DFT results

Q: What does PBEsol ΔSCF on r²SCAN+rVV10 geometries give for a C atom (bonded to 3 H and C; one of 4 alike) of intact adsorbed SiH3(NiPr2) on clean monoclinic ZrO₂(1̄11) surface (coverage 0.75 × 10¹⁴ cm⁻²) (remark: not checked against measurements)?
A: The ΔE_B(C 1s) relative to C coordinated by 3 H and one C in SiH₃(NiPr₂) gas is -0.81 eV.

Task: estimate the r²SCAN ΔSCF on r²SCAN+rVV10 geometries result for a C atom (in CH2O; bonded to H and O, and to W of the surface) of reacted HCOOH (split into CH2O (on W) and O (on W)) on W(110)-(2×1) with 0.5 ML of O in threefold hollow sites (coverage 0.88 × 10¹⁴ cm⁻²) (remark: not checked against measurements; other products may be lower).
Answer: E_B(C 1s) + φ(adsorbate-free surface) − E_B(C 1s of gaseous HCOOH, site bonded to H and 2 O) -6.36 eV, initial-state part of the C 1s shift (relative to C bonded to H and 2 O in gaseous HCOOH, after adding the adsorbate-free surface's work function) -1.12 eV and final-state (screening) part of the C 1s shift (relative to C bonded to H and 2 O in gaseous HCOOH, after adding the adsorbate-free surface's work function) -5.24 eV

Q: What does PBEsol ΔSCF on r²SCAN+rVV10 geometries give for a C atom (in a molecule with no bond to the surface; bonded to 3 H and C) of intact adsorbed acetic acid on OH-terminated α-quartz SiO₂(0001) with 9.7 OH nm⁻² as geminal silanols (coverage 0.70 × 10¹⁴ cm⁻²) (remark: not checked against measurements)?
A: The ΔE_B(C 1s) relative to C coordinated by 3 H and one C in AcOH gas is 0.05 eV.

Q: What does PBEsol ΔSCF on r²SCAN geometries give for a chlorine–gallium defect pair (Cl_C–Ga_Si) in 4H-silicon carbide (4H polytype, charge +2, on the C site with 4 Si at 1.89 Å and the Si site with 4 C at 1.89 to 1.90 Å, atom: C with 3 Si at 1.85 to 1.87 Å and 1 Ga at 1.93 Å, 1.9 Å from the defect) (remark: such values missed their lab check)?
A: The C 1s BE shift referenced to the same crystallographic site in the pristine host is 0.41 eV and the C 1s XPS chemical shift vs. the mean of all carbon sites in the defect-free crystal is 0.44 eV.

Task: estimate the RPBE ΔSCF on r²SCAN+rVV10 geometries result for a C atom (in C3H8N; bonded to 3 H and N) of reacted Ti(NEtMe)4 (split into C9H24N3Ti (on Si and Ti) and C3H8N (on Ti)) on clean (001) face of TiSi₂ in the C54 structure (coverage 0.64 × 10¹⁴ cm⁻²) (remark: not checked against measurements; the thin slab distorts; the surface is metastable, as it has a lower form; other products may be lower).
Answer: core-level C 1s binding-energy shift (relative to C bonded to 3 H and N in gaseous Ti(NEtMe)4, a mean over 4 such atoms, after adding the adsorbate-free surface's work function) -1.75 eV

Q: What does r²SCAN ΔSCF on r²SCAN+rVV10 geometries give for a C atom (in C7H9Ru; bonded to 3 C and Ru) of the adsorbed product of the step Ru(EtCp)2 → Ru(EtCp)* + EtCp* on clean Ru(0001) surface (coverage 0.99 × 10¹⁴ cm⁻²) (remark: not checked against measurements; the product may have lower forms)?
A: The core-level C 1s binding-energy shift (relative to C bonded to 3 C and Ru in gaseous Ru(EtCp)2, after adding the adsorbate-free surface's work function) is -0.34 eV, the initial-state part of the C 1s shift (relative to C bonded to 3 C and Ru in gaseous Ru(EtCp)2, after adding the adsorbate-free surface's work function) is 1.77 eV and the final-state (screening) part of the C 1s shift (relative to C bonded to 3 C and Ru in gaseous Ru(EtCp)2, after adding the adsorbate-free surface's work function) is -2.11 eV.

Q: What does RPBE ΔSCF on r²SCAN+rVV10 geometries give for a C atom (in C2H5; bonded to 3 H and C) of the adsorbed product of the step AlEt3 → AlEt2* + Et* on pristine TiN(100) (coverage 0.86 × 10¹⁴ cm⁻²) (remark: not checked against measurements; the product may have lower forms)?
A: The core-level C 1s binding-energy shift (relative to C bonded to 3 H and C in gaseous AlEt3, after adding the adsorbate-free surface's work function) is -2.67 eV.

Task: estimate the HSE06 ΔSCF on r²SCAN+rVV10 geometries result for a C atom (bonded to 3 C) of intact adsorbed Ru(EtCp)2 on buckled-dimer Si₀.₅Ge₀.₅(100)p(2×2) surface without adsorbates (coverage 0.82 × 10¹⁴ cm⁻²) (remark: not checked against measurements; one random arrangement of the alloy; partly dissociated, with a bond stretched by over 18%; less sure, as electrons probably drifted into a level that the hole pulls down).
Answer: core-level C 1s binding-energy shift (relative to C bonded to 3 C and Ru in gaseous Ru(EtCp)2) -0.82 eV